Simulation summary

clean p(2×2)-reconstructed Si₀.₅Ge₀.₅(100) surface with asymmetric dimers, surface Si atom (bonded to Si and 2 Ge, and to F of the adsorbate; 0.5 Å below the adsorbate-free surface's top heavy atom; one of 2 alike) beside reacted ClF3 (split into Cl (on Ge) and 3 × F (on Si)), θ = 0.82 nm⁻² / r2SCAN on r2SCAN+rVV10 geometries (remark: one random arrangement of the alloy; other products may be lower) / Si Bader charge (ground state) 0.96 e / Si Bader charge (core-hole state, incl. hole charge) 0.21 e / spread of initial-state Si 2p3/2 binding-energy shifts over like sites (maximum minus minimum) 0.17 eV